r2SCAN+rVV10 predicts that the band of the antisymmetric C-H stretch of CH3 bonded to Ga (4 modes per cell) at the reacting site after the step O-H* + GaMe3 → O-GaMe2* + CH4 on alpha-cristobalite SiO2 (101) surface carrying 4.9 × 10¹⁴ single silanols/cm² (1.6 nm² cell) (remark: such values missed their lab check in r2SCAN+rVV10; the product may have lower forms) has a harmonic wavenumber of the band's lowest mode of 3107 cm-1, a harmonic wavenumber of the band's highest mode of 3130 cm-1, a harmonic wavenumber (as seen by a field normal to the surface) of 3118 cm-1 and a harmonic wavenumber (as seen by a field parallel to the surface) of 3111 cm-1.
LAK on r2SCAN geometries predicts that an O atom (bonded to 2 In and 1 Ga; 2.78 Å from the defect) at interstitial H (charge -1; as H on metal; nearest metals In at 1.9 Å, In at 2.0 Å, Zn at 2.8 Å, In at 2.9 Å and Ga at 3.2 Å) in amorphous In-Ga-Zn oxide (In:Ga:Zn = 1:4:1) (remark: such values missed their lab check; a learned potential made the glass; usually not the lowest form at this charge) has a quadrupole coupling C_Q of ¹⁷O of 4.66 MHz.
r²SCAN gives an In atom (bonded to 5 O; 2.78 Å from the defect) at an O vacancy (charge +2; the missing O was bonded to 2 In, 1 Ga and 1 Zn; nearest metals Ga at 2.1 Å, In at 2.4 Å, Zn at 2.6 Å, In at 2.8 Å and Zn at 3.2 Å) in amorphous InGaZnO4 (remark: not checked against measurements; a learned potential made the glass; includes a lasting rearrangement of the glass; without the cell's charged background, about 0.2 eV higher per unit of positive charge; with the core hole its sign may differ) an initial-state In 1s binding-energy shift (relative to its element's mean in the defect-free film) of -0.22 eV and an initial-state In 1s binding-energy shift (relative to the same atom without the defect) of 0.01 eV.
r²SCAN predicts that migration of the O_N–V_N pair in B1 ZrN (path: the lowest for long-range travel) (remark: a rival form or path lies close; not checked against measurements) has a migration volume (positive if pressure raises the barrier) of 7.3 Å³, a slope of the migration barrier with tensile biaxial strain in the (001) plane (minimum over orientations) of -302 meV/%, a slope of the migration barrier with tensile biaxial strain in the (001) plane (maximum over orientations) of -128 meV/%, a slope of the migration barrier with tensile strain under uniaxial stress along [100] (minimum over orientations) of -127 meV/% and a slope of the migration barrier with tensile strain under uniaxial stress along [100] (maximum over orientations) of 17 meV/%.